With r2SCAN meta-GGA, we obtain for an In atom (bonded to 4 O and 2 H; to 5 O without the defect; 1.91 Å from the defect) at an O vacancy holding two H (charge 0; as two H on metals; the missing O was bonded to 3 In; nearest metals In at 1.9 Å, In at 2.1 Å, In at 2.1 Å, In at 3.7 Å and In at 3.7 Å) in In-Ga-O in the amorphous phase (In:Ga at. ratio 3:1) (remark: such values missed their lab check, which had only other elements; a learned potential made the glass) a ¹¹⁵In C_Q of -276 MHz and an electric-field-gradient (EFG) asymmetry η of 0.84.